Computed values

| compound | space group | case | functional | result |
|---|---|---|---|---|
| Ta7N9 | Immm | - | r2SCAN meta-GGA | shear modulus 157 GPa; Young's modulus E 398 GPa |
| Ni6O5(O2) | P-3m1, #164 | - | r²SCAN+U | mean atomic volume 9.2 Å^3/atom |
| In4Si3P3N13 | P-43n, #218 | - | r2SCAN meta-GGA | total magnetic moment per atom 0.00 μB/atom |
| LiRu9 | P-6m2, #187 | - | r2SCAN meta-GGA | mean atomic volume 13.6 Å^3/atom |
| Cu2AlBTe4 | I-4 | - | DD-RSH-CAM with spin-orbit coupling | calculated bandgap energy 1.85 eV |
| Ca9Fe2N8 | C2/m, #12 | - | r2SCAN meta-GGA | mean atomic volume 17.1 Å^3/atom |
| MgInAsTe | P3m1 | - | HSE06 hybrid DFT | calculated bandgap energy 0.95 eV |
| BeGeAs2 | I-42d | Ga on Ge's site | the study of a defect (r²SCAN, against HSE06's band edges) | defect formation enthalpy at mid-gap E_F under the growth conditions most favourable to the defect -0.19 eV |
| V8MnAl | P4/m, #83 | - | r2SCAN meta-GGA | shear modulus 55 GPa; Young's modulus E 145 GPa |
| CsZnScSe2S | Cmcm, #63 | - | r2SCAN meta-GGA | shear modulus 21 GPa; Young's modulus E 52 GPa |
| AlGeVO5 | Pnma, #62 | - | r2SCAN meta-GGA | ρ 4.05 g/cm^3; energy relative to competing phases 46 meV atom⁻¹; E_coh per atom 5.80 eV/atom |
| HgIn2SnP4 | I-4 | - | DFT (PBEsol) | total magnetic moment per atom 0.00 μB/atom |